Simulation summary

Q: What does r2SCAN+rVV10 with HSE06 band edges give for LaCd(111)/hafnium disulfide (0001) (remark: this method failed a lab check: a barrier's change between two metals on one substrate)?
A: The Ec − EF at the interface is 0.26 eV and the EF − Ev at the interface is 1.59 eV.

Task: estimate the r2SCAN with HSE06 band edges result for the Lu3Si5–silicon(111) interface, with Cl segregation (remark: this method failed its lab check).
Answer: Ec − EF at the interface 0.37 eV and EF − Ev at the interface 0.75 eV

Task: estimate the r2SCAN with HSE06 band edges result for the ZrNi3–zinc oxide (000-1) interface (remark: this method failed its lab check).
Answer: Ec − EF at the interface -0.71 eV and EF − Ev at the interface 3.21 eV

Task: estimate the r2SCAN+rVV10 with HSE06 band edges result for I4/mmm In(001) on P-4m2 HgCdTe2(001) [zincblende (100)] (remark: this method failed a lab check: a barrier's change between two metals on one substrate).
Answer: Ec − EF at the interface -0.08 eV and EF − Ev at the interface 0.51 eV